At the HSE06 level, Li3ClIBr [Cc] (remark: doubtful: it includes the strain energy of another functional's geometry) shows a mixing enthalpy with respect to Imm2 Li3ClI2 and Imm2 Li3ClBr2 of 3.449 meV atom⁻¹.